Calculations on In$_{3}$Ga$_{2}$As$_{3}$Sb$_{2}$ (Imm2) (uniaxial strain ∥ [010]: +3%) with MACE-MPA-0 (machine-learned potential) yield a strain-induced change in total energy of 4.795 meV/atom and an applied uniaxial stress (σ > 0 for tension) of 1.724 GPa.

Calculations on Hf$_{3}$SSe$_{2}$Te$_{3}$ (P3m1) (-0.8% isotropic strain within the (0001) plane) with r2SCAN+rVV10 yield an ε$_{⊥}$ (normal to the (0001) plane) of 0.465 %.

Calculations on CrHfPt$_{6}$ (P4/mmm) with PET-OMat-S (machine-learned potential) yield an E$_{form}$ of -0.67 eV per atom.

With PBEsol, we obtain for K2NiF4-type dicalcium germanate (uniaxial strain ∥ [110]: +1.5%) a calculated band gap of 3.13 eV.

Calculations on SbTeBr (P3m1) (lattice fixed to that of SbSeBr) with HSE06+BSE yield a median optical transition energy of 3.191 eV.

With WC, we obtain for Y$_{4}$Ag$_{3}$Zn (P4/mmm) an electronic density of states near the Fermi level (within about 0.2 eV) of 0.733 states/eV per atom.

With PBEsol, we obtain for TiPt2Al (P4/mmm) (remark: doubtful: differences from other cells or methods may come from unequal k-meshes, smearings or other settings) a C44 of 116.2 GPa.

Calculations on C$_{4}$H$_{5}$N$_{3}$O$_{2}$ (P1) with rVV10 (remark: doubtful) yield a CBM effective mass of 2.54 m_e.